When Lu4 O3 S5 [#8] is calculated with PBEsol, the hole effective mass mh* harmonically averaged over directions is 1.151 m₀, the polycrystalline shear modulus in the Voigt-Reuss-Hill approximation is 28.62 GPa, the Hill-averaged Young's modulus is 77.26 GPa, the highest Γ-point phonon frequency of the simulation cell is 723.2 cm^-1, the Poisson's ratio from the Hill-averaged bulk and shear moduli is 0.350 and the speed of sound (longitudinal, polycrystalline) is 4.255 km/s.
We ran TASK on V16SiC4 [C2/m] and found that its electronic density of states near the Fermi level (within about 0.4 eV) is 0.675 states/eV per atom.
When PtCu [I41/amd] is calculated with PBEsol, the electronic density of states near the Fermi level (within about 0.4 eV) is 0.858 states/eV per atom.
We ran r2SCAN on a V_Pt (q = 0) center (site 3 of 4) in Ge3 Pt4 Si1 Ti4 [#160] (supercell of 36 atoms) and found that its average outward displacement of the defect's nearest neighbors is -0.140 Å and its maximum displacement of a host atom from its unrelaxed position is 0.356 Å.
We ran optB86b-vdW on a Si_Ge (q = 0) center (site 1 of 2) in Ge3 O8 Si1 [#5] (supercell of 24 atoms) and found that its calculated largest energy gap near the Fermi level is 4.151 eV and its calculated gap between the highest occupied and lowest unoccupied levels is 4.151 eV.
We ran HSE06 on Mg1 Pb1 Se3 Sn1(112̄0) [#156] (8.3 Å slab) and found that its calculated energy band gap is 1.95 eV.
When a neutral Cu vacancy in Y2NiCuC [P4/mmm] (30-atom cell, from the pure elements) is calculated with AM05 (remark: doubtful: it includes the strain energy of another functional's geometry), the formation energy E_f is 0.49 eV.
We ran LDA on Cu3 Ni1(112̄0) [#187] (3.7 Å slab) and found that its net magnetization is 0.14 μ_B/atom.